First-principles data

At the r2SCAN meta-GGA level, a (010) slab of Y₃Ir intermetallic [Pnma, no. 62] (outermost layer Y, subsurface YIr) shows a tensile surface stress averaged over directions of 0.9 N/m. At the r2SCAN meta-GGA level, a (001) slab of ytterbium palladium germanide YbPd₂Ge₂ [I4/mmm, no. 139] (outermost layer Yb, subsurface Ge) shows a work function of 2.65 eV. According to HSE06 hybrid DFT, the (10-10) surface of BaNb4O11 [P6322] (ending in half a plane of Nb2O2 over 2 O and 2 O, from the bulk band edges) has an ionization energy of 9.21 eV. According to r2SCAN meta-GGA, an ordered Ba₀.₅Ca₁.₅Zn(101) slab [P4mm, no. 99] (outermost layer Zn, subsurface BaCa and, on the other side, outermost layer Zn, subsurface Ca) has a mean surface energy of 0.66 J/m² and a mean tensile surface stress averaged over directions of 0.2 N/m. At the r2SCAN with HSE06 band edges level, a N interstitial (Nᵢ) in Mg₂AsN₃ [Cmc2₁, no. 36] (host decomposition products as atomic reservoirs) (remark: further charges may be stable) shows a formation energy with Fermi level at valence band top (charge +3) of 2.53 eV, a formation energy with Fermi level at valence band top (charge +2) of 2.81 eV, a formation energy with Fermi level at valence band top (charge +1) of 3.18 eV, a formation energy with Fermi level at valence band top (charge 0) of 4.21 eV, a formation energy with Fermi level at valence band top (charge -1) of 6.54 eV and a formation energy with Fermi level at valence band top (charge -3) of 15.54 eV. At the r2SCAN with HSE06 band edges level, N on O's site in wurtzite ZnO [P63mc] shows a unpaired electrons (charge +1) of 2, a unpaired electrons (charge 0) of 1 and a unpaired electrons (charge -1) of 0.00. At the r2SCAN with HSE06 band edges level, the Rh vacancy (V_{Rh}) in protactinium rhodium antimonide Pa₃Rh₃Sb₄ [I4̄3d, no. 220] (remark: further charges may be stable) shows a transition level above valence band (+1/0) of 0.56 eV, a transition level below conduction band (+1/0) of 0.35 eV, a transition level above valence band (0/-1) of 0.62 eV and a transition level below conduction band (0/-1) of 0.29 eV. According to r2SCAN+rVV10 with HSE06 band edges, the Mg vacancy (V_{Mg}) in ordered Mg₀.₅Hg₀.₅Se [P4̄m2, no. 115] (remark: further charges may be stable) has a unpaired electrons (charge +2) of 0.00, a unpaired electrons (charge 0) of 0.00, a unpaired electrons (charge -1) of 1 and a unpaired electrons (charge -2) of 0.00.